DFT results

| formula | space group | functional | result |
|---|---|---|---|
| ScCuS2 | Pnma | r2SCAN | mean on site force constant (Cu) 61 N/m; mean on site force constant (Sc) 123 N/m; mean on site force constant (S) 132 N/m |
| lithium iron(III) diphosphate | P2_1 | r2SCAN+U | mean on site force constant (Li) 60 N/m; mean on site force constant (Fe) 264 N/m; mean on site force constant (P) 1012 N/m; mean on site force constant (O) 367 N/m |
| CaSc2TiO6 | R3 | r2SCAN | mean on site force constant (Ca) 159 N/m; mean on site force constant (Sc) 255 N/m; mean on site force constant (Ti) 328 N/m; mean on site force constant (O) 189 N/m |
| NiMgGe2O6 | C2/c | r2SCAN+U | mean on site force constant (Mg) 154 N/m; mean on site force constant (Ni) 193 N/m; mean on site force constant (Ge) 597 N/m; mean on site force constant (O) 276 N/m |
| PtCuTeO6 | C2/c | r2SCAN | mean on site force constant (Cu) 124 N/m; mean on site force constant (Pt) 740 N/m; mean on site force constant (Te) 642 N/m; mean on site force constant (O) 246 N/m |
| IrBaSbO6 | P312 | r2SCAN | mean on site force constant (Ba) 75 N/m; mean on site force constant (Ir) 694 N/m; mean on site force constant (Sb) 509 N/m; mean on site force constant (O) 213 N/m |
| K3Ni2F7 | I4/mmm | r2SCAN+U | mean on site force constant (K) 46 N/m; mean on site force constant (Ni) 241 N/m; mean on site force constant (F) 93 N/m |
| Ti2VO5 | C2/c | r2SCAN+U | mean on site force constant (Ti) 323 N/m; mean on site force constant (V) 231 N/m; mean on site force constant (O) 201 N/m |
| GaSrBaGeN | P2_1/m | r2SCAN+rVV10 | mean on site force constant (Ba) 81 N/m; mean on site force constant (Sr) 69 N/m; mean on site force constant (Ga) 171 N/m; mean on site force constant (Ge) 97 N/m; mean on site force constant (N) 126 N/m |
| A15 Mo3Sn | Pm-3n | r2SCAN | mean on site force constant (Mo) 202 N/m; mean on site force constant (Sn) 237 N/m |
| Ga2Ag2GeO6 | C2/m | r2SCAN | mean on site force constant (Ag) 129 N/m; mean on site force constant (Ga) 286 N/m; mean on site force constant (Ge) 424 N/m; mean on site force constant (O) 241 N/m |
| W3VSe8 | P-6m2 | r2SCAN+rVV10 | mean on site force constant (V) 221 N/m; mean on site force constant (W) 366 N/m; mean on site force constant (Se) 189 N/m |